Simulation summary

When C2LiO2 [C2/m] is calculated with DFT-r2SCAN, the enthalpy of formation is -1.1 eV/atom. We ran r2SCAN+D4 on FIO2 [Pnma] and found that its calculated minimum direct energy gap is 3.11 eV. We ran DFT-r2SCAN on P2Th [Pnma] and found that its net spin moment is 0.0 μB per atom. When zinc-blende SrO [F-43m] is calculated with DFT-r2SCAN, the mass density is 3.95 g/cm^3, the energy above the convex hull of competing phases is 210 meV atom⁻¹ and the E_coh per atom is 5.08 eV/atom. Experiment gives SrO (Fm-3m) a cohesive energy of 240.9 kcal/mol (experimental atomization energy per formula unit). Experiment gives SrO (rock-salt, Fm-3m) a density of 5.1 g/cm³. When NiTe2Y6 [P-62m] is calculated with DFT-PBE, the mean atomic volume is 27 Å³ per atom. When Rb3Se4V [Pnma] is calculated with r2SCAN+rVV10, the net spin moment is 0.0 μB per atom. We ran DFT-r2SCAN on Cu2Fe4O9Tl4 [C2] and found that its calculated band gap Eg is 1.8 eV. We ran DFT-r2SCAN on BGaMo [Cmmm] and found that its rigidity modulus is 99 GPa and its elastic modulus is 249 GPa. When Mo2O6Rb [Cmmm] is calculated with DFT-r2SCAN, the mean atomic volume is 15 Å³ per atom. We ran r2SCAN+rVV10 on Mg5TeO6(TeO3)2 [P1] and found that its compression modulus is 46 GPa. We ran DFT-PBEsol on B3Cs2F11 [C2] and found that its mean atomic volume is 21 Å³ per atom. We ran DFT-PBE on spinel MgMn2O4 [I41/amd] and found that its calculated band gap Eg is 1.1 eV.